| compound | space group | system | method | result | expt. |
|---|---|---|---|---|---|
| CrAlSb2 | Imm2 | (141) surface | r2SCAN+rVV10 | surface energy 0.84 J/m² | - |
| CuAlTe2 | P21/c | - | r2SCAN+rVV10 | density 5.73 g/cm³; energy above competing phases 116 meV/atom; cohesive energy 3.50 eV/atom | CuAlTe2 (chalcopyrite, I-42d): density 5.5 g/cm³ |